First-principles data

[DFT-PBEsol] InAlCTe (space group R3m, rhombohedral): length of lattice vector a = 3.863 Å, unit-cell parameter c = 20.52 Å
[SevenNet-l3i5 (machine-learned potential)] HfZrCN (space group P3m1, trigonal): heat of formation = -1.26 eV/atom
[DFT-PBEsol] Hf₂ZrCN (space group R3m, rhombohedral), (11-20) facet, 8.1 Å thick: surface energy = 2.79 J/m^2
[Stillinger-Weber (force field)] Cd2Hg3SeTe4 (space group Imm2): incompressibility = 44 GPa
[RPBE] CoRh₂Ir (space group Pmm2, orthorhombic) (remark: doubtful: it includes the strain energy of another functional's geometry): heat of formation = 0.03 eV/atom
[DFT-PBEsol] C15 NbCr2 (space group Fd-3m) (remark: doubtful): DOS within ~0.4 eV of EF = 1.018 states/eV per atom
[DFT-PBEsol] LaSO (space group Cmce), N substituting for S, 12.5% N: maximum site-projected spin moment = 0.317 Bohr magnetons
[MACE-MPA-0 (machine-learned potential)] NaLiTa₂O₆ (space group R3, rhombohedral): atomic volume = 11.7 A^3/atom
[DFT (LDA)] In4Al2PSb5 (space group P3m1), Te substituting for Sb (site 1 of 5), 1 in 15 (remark: doubtful): M_tot per cell = 0.498 Bohr magnetons, maximum site-projected spin moment = 0.110 Bohr magnetons
[DFT-r2SCAN] GaAl₂As₃ (space group P3m1, trigonal), substitutional Si impurity at the Ga site (Si_Ga), dopant: Si, 25%: length of lattice vector a = 4.021 Å, unit-cell parameter c = 9.753 Å, average bond length at the dopant site (4 nearest neighbors) = 2.402 Å, relative change in volume per atom = -0.291 %
[MACE-MPA-0 (machine-learned potential)] Au₂S₃ (space group Fdd2, orthorhombic), (0 1 0) facet, 3.5 Å thick: surface energy = 0.12 J/m^2
[PET-OMat-S+D3(BJ) (machine-learned potential)] CdHgZn₂S₄ (space group P3m1, trigonal): atomic volume = 22.4 A^3/atom